DFT results

## Sc₂InGaO₆ [R3, #146]
r2SCAN results
density ρ: 5.380 g/cc
average distance from each atom to its closest neighbor: 2.021 Å
a-axis length: 5.287 Å
lattice constant c: 14.17 Å
average distance d_avg from In to the 6 nearest atoms: 2.193 Å
average distance d_avg from Ga to the 6 nearest atoms: 2.024 Å

## Hg2ZnTe2S [Cm]
PBE results
density ρ: 6.792 g/cc
average distance from each atom to its closest neighbor: 2.554 Å
a-axis length: 14.61 Å
lattice parameter b: 4.443 Å
lattice constant c: 6.258 Å
β (conventional cell): 114.9 °

## Eu₄ClF₇ [P4̄3m, #215]
PBEsol results
density ρ: 6.248 g/cc
average distance from each atom to its closest neighbor: 2.519 Å
a-axis length: 5.909 Å
average distance d_avg from F to the 4 nearest atoms: 2.543 Å
average distance d_avg from Cl to the 4 nearest atoms: 2.683 Å

## Cs₃KAg₄Ti₂Te₈ [Amm2, #38]
r2SCAN results
density ρ: 5.110 g/cc
average distance from each atom to its closest neighbor: 2.952 Å
a-axis length: 15.17 Å
lattice parameter b: 9.240 Å
lattice constant c: 9.209 Å
average distance d_avg from Cs to the 18 nearest atoms: 4.276 Å

## Hf₃GeSi₂N₈ [Pm, #6]
PBEsol results
density ρ: 6.726 g/cc
average distance from each atom to its closest neighbor: 1.848 Å
a-axis length: 8.253 Å
lattice parameter b: 3.174 Å
lattice constant c: 8.349 Å
β (conventional cell): 118.8 °

## Y₃ScIn₂N₆ [Pmmm, #47]
PBEsol results
density ρ: 6.503 g/cc
average distance from each atom to its closest neighbor: 2.346 Å
a-axis length: 3.360 Å
lattice parameter b: 4.727 Å
lattice constant c: 10.05 Å
average distance d_avg from Sc to the 6 nearest atoms: 2.315 Å

## Hf₆S₆Te₅Se [P31m, #157]
PBE+D3(BJ) results
density ρ: 7.439 g/cc
average distance from each atom to its closest neighbor: 2.657 Å
a-axis length: 6.404 Å
lattice constant c: 12.45 Å
average distance d_avg from Se to the 3 nearest atoms: 2.637 Å
average distance d_avg from Te to the 3 nearest atoms: 2.850 Å

## PbSbAsO₆ [P312, #149]
PBE results
density ρ: 6.473 g/cc
average distance from each atom to its closest neighbor: 1.977 Å
a-axis length: 5.186 Å
lattice constant c: 5.505 Å
average distance d_avg from Sb to the 6 nearest atoms: 2.017 Å
average distance d_avg from As to the 6 nearest atoms: 1.884 Å

## Mo₄S₅Te₃ [Pm, #6]
PBE+D3(BJ) results
density ρ: 6.489 g/cc
average distance from each atom to its closest neighbor: 2.481 Å
a-axis length: 5.653 Å
lattice parameter b: 3.273 Å
lattice constant c: 12.82 Å
β (conventional cell): 90.13 °

## Cd₄STe₂Se [Pmm2, #25]
LDA results
density ρ: 5.796 g/cc
average distance from each atom to its closest neighbor: 2.612 Å
a-axis length: 4.365 Å
lattice parameter b: 8.738 Å
lattice constant c: 6.129 Å
average distance d_avg from Se to the 4 nearest atoms: 2.635 Å

## Bi₃Sb [Fm3̄m, #225]
PBEsol results
density ρ: 10.70 g/cc
average distance from each atom to its closest neighbor: 3.355 Å
a-axis length: 7.747 Å
average distance d_avg from Sb to the 8 nearest atoms: 3.355 Å
average distance d_avg from Bi to the 8 nearest atoms: 3.355 Å

## In₄AlGaSe₃S₃ [Cm, #8]
PBE+D3(BJ) results
density ρ: 5.203 g/cc
average distance from each atom to its closest neighbor: 2.544 Å
a-axis length: 11.28 Å
lattice parameter b: 3.903 Å
lattice constant c: 13.77 Å
β (conventional cell): 110.6 °

## SrCaPb₆ [P4/mmm, #123]
r2SCAN results
density ρ: 9.270 g/cc
average distance from each atom to its closest neighbor: 3.462 Å
average distance d_avg from Sr to the 12 nearest atoms: 3.545 Å
average distance d_avg from Ca to the 12 nearest atoms: 3.484 Å

## BaSrHfTiO6 [F-43m]
PBE results
density ρ: 6.729 g/cc
average distance from each atom to its closest neighbor: 2.176 Å
a-axis length: 8.145 Å
average distance d_avg from Ti to the 5 nearest atoms: 1.988 Å
average distance d_avg from Hf to the 5 nearest atoms: 2.084 Å

## Ta₂NbVO₈ [C222, #21]
PBEsol results
density ρ: 6.916 g/cc
average distance from each atom to its closest neighbor: 1.993 Å
a-axis length: 5.555 Å
lattice parameter b: 9.859 Å
lattice constant c: 5.557 Å
average distance d_avg from Nb to the 6 nearest atoms: 2.032 Å

## ScTi₂N₃ [Immm, #71]
PBE results
density ρ: 4.983 g/cc
average distance from each atom to its closest neighbor: 2.141 Å
a-axis length: 3.058 Å
lattice parameter b: 4.338 Å
lattice constant c: 9.179 Å
average distance d_avg from Ti to the 6 nearest atoms: 2.152 Å

## YScTaNbO₈ [P2, #3]
PBEsol results
density ρ: 6.190 g/cc
average distance from each atom to its closest neighbor: 1.959 Å
a-axis length: 4.975 Å
lattice parameter b: 5.604 Å
lattice constant c: 5.166 Å
β (conventional cell): 93.75 °

## selenium monosulfide [P4/mmm, #123]
LDA results
density ρ: 4.927 g/cc
average distance from each atom to its closest neighbor: 2.610 Å
average distance d_avg from S to the 6 nearest atoms: 2.656 Å
average distance d_avg from Se to the 6 nearest atoms: 2.656 Å
experiment: SeS (phase not stated): density = 3.2 g/cm³

## Rb₂KTaO₈ [I4̄2m, #121]
PBEsol results
density ρ: 4.493 g/cc
average distance from each atom to its closest neighbor: 1.857 Å
a-axis length: 7.014 Å
lattice constant c: 7.797 Å
average distance d_avg from K to the 4 nearest atoms: 2.758 Å
average distance d_avg from Rb to the 4 nearest atoms: 2.768 Å

## Sn₃Si₇C₂ [Cm, #8]
r2SCAN results
density ρ: 4.370 g/cc
average distance from each atom to its closest neighbor: 2.148 Å
a-axis length: 16.83 Å
lattice parameter b: 3.227 Å
lattice constant c: 8.374 Å
β (conventional cell): 105.5 °

## L12 AgPt₃
PBEsol results
density ρ: 18.85 g/cc
average distance from each atom to its closest neighbor: 2.785 Å
a-axis length: 3.938 Å
average distance d_avg from Pt to the 12 nearest atoms: 2.785 Å
average distance d_avg from Ag to the 12 nearest atoms: 2.785 Å
experiment: a = 3.9 Å (AuCu3 I type (L1_2))

## Ti2CSe2 [I4/mmm]
rev-vdW-DF2 results
density ρ: 4.559 g/cc
average distance from each atom to its closest neighbor: 2.292 Å
average distance d_avg from Se to the 4 nearest atoms: 2.656 Å

## La₃YAl₄O₁₂ [Im3̄m, #229]
PBE results
density ρ: 6.130 g/cc
average distance from each atom to its closest neighbor: 2.052 Å
a-axis length: 7.585 Å
average distance d_avg from La to the 12 nearest atoms: 2.690 Å
average distance d_avg from Y to the 12 nearest atoms: 2.657 Å

## Sn₃GeSi₈ [C2, #5]
r2SCAN results
density ρ: 3.827 g/cc
average distance from each atom to its closest neighbor: 2.443 Å
a-axis length: 5.731 Å
lattice parameter b: 17.26 Å
lattice constant c: 5.731 Å
β (conventional cell): 90.03 °

## BaAlBTiO₆ [R3, #146]
PBE results
density ρ: 3.920 g/cc
average distance from each atom to its closest neighbor: 1.727 Å
a-axis length: 5.048 Å
lattice constant c: 18.37 Å
average distance d_avg from B to the 3 nearest atoms: 1.415 Å
average distance d_avg from Al to the 3 nearest atoms: 1.829 Å

## TaRuO4 [Pmmm]
r2SCAN results
density ρ: 8.512 g/cc
average distance from each atom to its closest neighbor: 1.979 Å
a-axis length: 3.110 Å
lattice parameter b: 6.567 Å
lattice constant c: 6.610 Å
average distance d_avg from Ru to the 6 nearest atoms: 2.037 Å

## ZrSn₂GeO₈ [I4̄, #82]
PBE results
density ρ: 6.491 g/cc
average distance from each atom to its closest neighbor: 1.949 Å
a-axis length: 5.033 Å
lattice constant c: 10.69 Å
average distance d_avg from Zr to the 4 nearest atoms: 2.089 Å
average distance d_avg from Sn to the 4 nearest atoms: 2.113 Å

## Cd₂Mg₃Hg₅S₈TeSe [Pm, #6]
PBEsol results
density ρ: 5.703 g/cc
average distance from each atom to its closest neighbor: 2.511 Å
a-axis length: 7.193 Å
lattice parameter b: 4.176 Å
lattice constant c: 17.28 Å
β (conventional cell): 98.25 °

## Al₅GaPAs₂Sb₃ [Pm, #6]
PBE results
density ρ: 3.961 g/cc
average distance from each atom to its closest neighbor: 2.510 Å
a-axis length: 5.919 Å
lattice parameter b: 4.207 Å
lattice constant c: 12.64 Å
β (conventional cell): 90.07 °

## HfZr₂WO₈ [P4̄m2, #115]
PBEsol results
density ρ: 8.765 g/cc
average distance from each atom to its closest neighbor: 2.084 Å
a-axis length: 3.562 Å
average distance d_avg from Hf to the 8 nearest atoms: 2.195 Å
average distance d_avg from Zr to the 8 nearest atoms: 2.203 Å

## GaAl₅AsP₅ [Pmm2, #25]
PBE results
density ρ: 2.824 g/cc
average distance from each atom to its closest neighbor: 2.390 Å
a-axis length: 3.922 Å
lattice parameter b: 11.77 Å
lattice constant c: 5.534 Å
average distance d_avg from As to the 4 nearest atoms: 2.457 Å

## Sr₂HfZrO₆ [P4/mmm, #123]
PBEsol results
density ρ: 6.447 g/cc
average distance from each atom to its closest neighbor: 2.223 Å
a-axis length: 5.819 Å
lattice constant c: 4.114 Å
average distance d_avg from Sr to the 12 nearest atoms: 2.910 Å